Simulation summary

| crystal | symmetry | case | functional | result |
|---|---|---|---|---|
| ThRu2Ge2 | I4/mmm | - | r²SCAN | DOS near E_F (about ±0.2 eV) 0.440 states/eV per atom |
| SnSi4Ge5 | Cm | - | GFN1-xTB (tight binding) | compression modulus 75 GPa |
| AgAl | P-6m2 | +0.8% biaxial strain in the (0001) plane | GGA-PBE | DOS near E_F (about ±0.2 eV) 0.257 states/eV per atom; average Fermi velocity 9.877 10⁵ m/s; strain energy 1.166 meV per atom; direction-averaged in-plane stress σ_ip (positive for tension) 1.303 GPa |
| LaPrCF | R3m | - | GGA-PBEsol | density 7.305 g/cm3; mean NN distance 2.551 Å; lattice parameter a 3.681 Å; c-axis lattice parameter 18.07 Å; average of the 6 shortest interatomic distances from the Pr site 2.549 Å |